formula  symmetry  case  theory  work function φ [eV]
L11 CuNi  R-3m  (11-20) surface, 7.4 Å film  GGA-PBE  4.5